Computed values

Compound & Space group & System & Method & Volume [Å³ per atom] \\
\hline
tetragonal ordered Cd$_{0.5}$Hg$_{0.5}$Se & P$\bar{4}$m2, tetragonal & -1% isotropic strain within the (001) plane & WC & 29.1 \\